Calculated properties

orthorhombic BaTiO3, biaxially strained by -2.4% in the (001) plane by GW (G0W0 from PBE) (remark: doubtful: the step to a band edge, which was taken from another method's bands, may not hold here) -> calculated band-gap energy 3.7 eV; vs expt.: unstrained BaTiO3 (phase not stated): band gap = 3.41 eV (polycrystal, thermal gap extrapolated to 0 K from high-temperature redox enthalpies, high-temperature equilibrium conductivity)